First-principles data

Calculations on Sc3As2Se (C2/c) with LDA (remark: doubtful: it includes the strain energy of another functional's geometry) yield a formation energy from the elements of -1.6 eV atom⁻¹.
Calculations on CuIn4ScO8 (F-43m, No. 216) (with the lattice vectors of CuIn4AlO8) with HSE06 (remark: doubtful) yield a calculated minimum direct band gap of 0.680 eV.
Calculations on Pd2Pt7AuAg (Cm, No. 8) (under biaxial strain of +0.5% in the (010) plane) with MACE-MPA-0 (machine-learned potential) yield a mean atomic volume of 16 A^3/atom.
Calculations on Fe (Fm-3m, No. 225) (+1% [111] uniaxial strain) with WC yield a density of electronic states g(E) within roughly 0.2 eV on either side of the Fermi level of 1.620 states/eV per atom, an average vF of 3.759 10⁵ m/s and a spin polarization near the Fermi level of -9.29 %.
Calculations on Ni2Ge (P63/mmc) (+0.8% uniaxial strain along [11-20]) with PET-OMAD-S (machine-learned potential) yield a mean atomic volume of 11 A^3/atom.
Calculations on C8H18N2Se4 (C2/m) (on the lattice of C8H18N2S4) with HSE06+D3 yield a calculated band gap of 2.2 eV.
With HSE06, we obtain for LiZrCoPb (P4_222, No. 93) a calculated band gap of 0.0 eV.
Calculations on C7H6FN3O4S2 (P1) (+2.4% biaxial strain in the (001) plane) with PBEsol+D3(BJ) yield a calculated minimum direct band gap of 3.543 eV.
Calculations on Eu2H3Br (P-3m1, No. 164) with vdW-DF-cx+U+SOC yield a magnetic moment per atom of 2.3 μB/atom.
Calculations on NaSnH (P2_1/m, No. 11) with PBEsol yield a formation energy from the elements of -0.1 eV atom⁻¹.
With PET-OMat-S+D3(BJ) (machine-learned potential), we obtain for ordered Bi2S1.5Te1.5 (Cm, No. 8) (under biaxial strain of +1.5% in the (0001) plane) an energy relative to the unstrained structure of 2.756 meV atom⁻¹ and a mean in-plane normal stress in the tension-positive convention of 1.022 GPa.
Calculations on CaPb2Hf3O9 (Cmmm, No. 65) with evGW@r2SCAN yield a calculated minimum direct band gap of 4.222 eV.
With PBEsol, we obtain for Mg2Hg4SSe5 (P3m1, No. 156) a power reflection coefficient at 589 nm of 27.20 %, a refractive index at 589 nm of 3.004, a k at 589 nm of 0.688, a refractive index at 193 nm of 2.020 and a k at 193 nm of 1.973.
Calculations on Ti5ZnGa2 (I4/mmm, No. 139) with optB88-vdW yield a calculated band gap of 0.0 eV.
Calculations on CaPt2As (I-42d, No. 122) with HSE06 yield a mean atomic volume of 25 A^3/atom.
Calculations on Ba2PdNiSb2 (P-6m2, No. 187) (biaxially strained by +2.4% in the (0001) plane, cell otherwise fixed) with HISS (remark: doubtful: the cells may be in different spin or electronic states, so their differences needn't come from the stated change) yield a magnetic moment per atom of 0.2 μB/atom.
With r2SCAN, we obtain for LaScO3 (P2/c, No. 13) (with the lattice vectors of LaLuO3) (remark: doubtful) a hole effective mass (harmonic mean over directions) of 1.515 m_e.
With HSE06, we obtain for K6H4ClF (C2/m, No. 12) a calculated band gap of 4.6 eV.
Calculations on BeCd3Te3S (R3m, No. 160) with PET-OMAD-S (machine-learned potential) yield a frequency of the lowest Γ-point optical mode (negative values denote imaginary frequencies) of 38.51 1/cm.
With r2SCAN, we obtain for ordered Al0.2Sc0.8N (I4/m, No. 87) (remark: doubtful) a CBM effective mass of 0.30 m_e.
Calculations on Hf2MoCd (P4/mmm, No. 123) with r2SCAN yield a formation energy from the elements of -0.1 eV atom⁻¹.
Calculations on Cd3Sn3S4Se2 (C2/m, No. 12) (with the lattice vectors of Pb3Sn3S4Se2) with HSE06 yield a calculated minimum direct band gap of 1.080 eV.
Calculations on Zr8Co6PdPt (P2/m) with EAM (force field) yield a G_VRH of 36.96 GPa, an E_VRH of 101.8 GPa, a Poisson's ratio from the Hill-averaged bulk and shear moduli of 0.377, a polycrystalline longitudinal elastic wave velocity vl of 4.710 km s⁻¹, an isotropic aggregate VS of 2.096 km s⁻¹ and a Debye temperature from elastic constants of 273.4 K.
Calculations on Cd4S3 (R-3m, No. 166) with PET-OMat-S (machine-learned potential) yield a mean atomic volume of 22 A^3/atom.